Compound	Symmetry	Case	Theory	Remark	Result
NbPd2	Immm	-	optB86b-vdW	-	mean density of states in a window of roughly ±0.4 eV centred on E<sub>F</sub> 0.648 states/eV per atom
Ru<sub>2</sub>Cu<sub>7</sub>Al<sub>3</sub>	P3m1	neutral vacancy on the Cu sublattice (VCu) (next to 4 Al, 7 Cu and 3 Ru), 36-atom simulation cell, with respect to the elemental phases	hybrid DFT (HSE06)	doubtful: it includes the strain energy of another functional's geometry	formation energy 0.24 eV
Cd2SSe	Pmmn	-	SevenNet-l3i5 (machine-learned potential)	-	volume 22.3 Å3/atom
TaRe3S4Te4	R3m	In substituting for Ta, 1 in 4	DFT (r2SCAN)	-	length of lattice vector a 7.071 Å; unit-cell parameter c 19.06 Å; mean dopant–neighbour distance over the 3 closest atoms 2.627 Å; lattice volume change on a per-atom basis 2.627 %